Computed values

## ordered Hf0.5Ti0.5Te2 (#10), at 4.5 GPa
r²SCAN+D3(BJ) results
volume: 26 Å³/atom

## lithium lead sulfide Li2PbS3 (#44)
PET-MAD-S 1.6 (machine-learned potential) results
incompressibility: 32 GPa

## RuPSe (P21/c), at 9 GPa
PBEsol results
calculated lowest direct bandgap: 0.967 eV

## manganese zinc gallium germanide Mn4ZnGa3Ge4 (#38)
r2SCAN results
average distance between Zn and its 9 nearest neighbours: 2.725 Å

## RbLiI2 (Cmcm)
BEEF-vdW results
volume: 42 Å³/atom

## Ge3Sb2Se2Te4 (#160)
optPBE-vdW results
volume: 30 Å³/atom

## Sn3S4Se2 (C2/m), -4.5% uniaxial strain along [010], other dimensions held
rVV10 results
lowest Γ-point phonon frequency excluding acoustic modes (imaginary reported as negative): 43.04 cm⁻¹

## hexagonal Y2O3 (#164), +2.25% uniaxial strain along [1-100], other dimensions held
PET-MAD-S 1.6 (machine-learned potential) results
strain energy per atom: 5.317 meV atom⁻¹
uniaxial stress (+ tensile, − compressive): 5.463 GPa

## Sr-Ca-Au-Zn compound SrCaAuZn (#38)
PET-OMAD-S (machine-learned potential) results
volume: 27 Å³/atom

## LuBS3 (#12)
PBEsol results
formation enthalpy: -1.1 eV atom⁻¹

## calcium iridium gallium nitride Ca2IrGaN (#123)
PET-OMat-S (machine-learned potential) results
lowest Γ-point phonon frequency excluding acoustic modes (imaginary reported as negative): 26.11 cm⁻¹

## SrBiPO6 (#149)
TASK results
effective mass of electrons: 0.65 m_0

## Cs2MgH4 (I4/mmm), +1.6% uniaxial strain along [100], other dimensions held
LDA results
calculated lowest direct bandgap: 2.999 eV

## RbCdIrH6 (F-43m)
BLYP+D3(BJ)+SOC results
lowest Γ-point phonon frequency excluding acoustic modes (imaginary reported as negative): -31.76 cm⁻¹

## Sr-Ca-Au-Ga compound SrCaAu2Ga2 (#164)
BEEF-vdW results
D(E) averaged from about 0.2 eV below to about 0.2 eV above EF: 0.582 states/eV per atom

## BiSeBr (#186), +1.5% biaxial strain in the (0001) plane
rVV10 results
volume: 33 Å³/atom